Simulation summary

rock-salt KBr (Fm-3m) was studied in HSE06@PBE, where its computed E_g^dir equals 5.522 eV. Experiment gives KBr (Fm-3m) a band gap of 7.6 eV.